Calculated properties

N12 gives In2Mg [C2/c, monoclinic] a cell volume per atom of 23.6 Å3/atom.

r2SCAN+rVV10 predicts that PtSBr2 [P21/m] has a cell volume per atom of 24.8 Å3/atom.

HISS predicts that SnCaSr2TeSe3 [Pm, monoclinic] (remark: doubtful: it includes the strain energy of another functional's geometry) has a mixing energy relative to Sr2CaSnTe4 and Sr2CaSnSe4 in the P2/m structure of 22.36 meV per atom.

PBEsol gives TlLiC [F-43m, cubic] a longitudinal acoustic velocity (polycrystalline average) of 4.226 km s⁻¹, a polycrystalline shear wave velocity of 2.536 km s⁻¹ and a Debye temperature derived from elastic moduli of 346.4 K.

r2SCAN predicts that AuZnCa2N [P4/mmm, tetragonal] has a ρ_calc of 6.268 g cm⁻³, a mean NN distance of 2.392 Å, an a-axis lattice constant of 4.921 Å, a lattice constant c of 3.900 Å and a Zn-site bond length averaged over the 2 nearest neighbours of 1.950 Å.

optB88-vdW predicts that Ba2Ir2CoRhB4 [C222] has an enthalpy of formation of -0.48 eV atom⁻¹.

LDA gives ZnBa2O2Cl2 [C2/m, monoclinic] (remark: doubtful: it includes the strain energy of another functional's geometry) an enthalpy of formation of -2.49 eV atom⁻¹.

HSE06 predicts that Cu2LaMg [Fm-3m, cubic] (biaxially strained by +2.4% in the (111) plane) has a calculated E_gap of 0.00 eV.

r2SCAN gives iron monosilicide [P6/mmm, hexagonal] a lowest zone-centre optic mode frequency (negative when imaginary) of 201.0 cm-1.

PET-MAD-S 1.6+D3(BJ) (machine-learned potential) gives magnesium nitride [R-3c, rhombohedral] (-1% [0001] uniaxial strain) a lattice thermal conductivity (κxx + κyy + κzz)/3 at 300 K of 16.04 W/m·K, a κ_lat ⊥ c at 300 K of 15.36 W/m·K, a c-axis κ_lat at 300 K of 17.41 W/m·K and an isotropic average of the lattice thermal conductivity tensor at 300 K in the absence of isotopic disorder of 16.70 W/m·K.

r2SCAN+D3(BJ) gives Zn2CdMgS4 [I-4, tetragonal] a hole eff. mass (directional harmonic avg.) of 0.472 m_e, a Γ-point frequency of the computational cell's topmost phonon branch of 354.6 cm-1 and a mixing energy relative to CdZnS2 and MgZnS2 in the I-42d structure of 0.235 meV per atom.

PBEsol+DMFT gives Nb2Pb [I4/mmm] a largest lasting magnetic moment of any d shell in the paramagnetic regime of 0.049 Bohr magnetons, a largest unscreened (instantaneous) d-shell local moment of 1.752 Bohr magnetons and a quasi-particle mass in units of the bare band mass of 1.119.

rev-vdW-DF2 predicts that HfCaNa2Te4 [P2/m, monoclinic] (biaxially strained by -2.4% in the (001) plane) has a strain energy of 7.578 meV per atom and a mean in-plane normal stress in the tension-positive convention of -1.689 GPa.

r2SCAN predicts that PbSiS2Se2 [C2, monoclinic] has a cell volume per atom of 28.6 Å3/atom.

PBEsol predicts that Bi2Sr2O7 [Imma, orthorhombic] has a CBM effective mass of 0.26 m_e.

PBEsol predicts that In2Te5 [I4/m] (remark: doubtful) has a static dielectric constant κ of 24.6.

evGW@r2SCAN predicts that NbNaO2 [R3m, rhombohedral] has a calculated E_gap of 2.47 eV.

MACE-MPA-0 (machine-learned potential) gives SrBaGe2O6 [Fm-3m, cubic] a lowest zone-centre optic mode frequency (negative when imaginary) of 95.34 cm-1.

PBEsol predicts that Sn5Te [C2/m, monoclinic] has an average DOS within approximately ±0.2 eV of the Fermi level of 0.496 states/eV per atom, a Hill-averaged shear modulus GH of 18.73 GPa, a Hill-averaged Young's modulus of 50.47 GPa, a VRH Poisson's ratio of 0.347, a longitudinal acoustic velocity (polycrystalline average) of 3.259 km s⁻¹ and a polycrystalline shear wave velocity of 1.578 km s⁻¹.

PBEsol predicts that cadmium telluride (biaxially strained by +2% in the (110) plane) has a calculated E_gap of 0.46 eV. Experimentally, unstrained CdTe (cubic, F-43m) has a band gap of 1.44 eV (direct).

r2SCAN+rVV10 predicts that Y3Co2Ga [P4/mmm] (-1.5% biaxial strain in the (001) plane) has an average DOS within approximately ±0.2 eV of the Fermi level of 0.488 states/eV per atom, a spin polarisation near the Fermi level of -3.86 % and a max. atomic spin moment ms of 1.481 Bohr magnetons.

HSE06 predicts that In4CdSb4S [R3m, rhombohedral] has a cell volume per atom of 33.3 Å3/atom.

r2SCAN gives CaCu2SiS4 [I-42m] a static dielectric constant κ of 9.9.

HSE06 predicts that Ta4Cr [R-3m] (on the lattice of V4Cr) has an average DOS within approximately ±0.2 eV of the Fermi level of 0.578 states/eV per atom.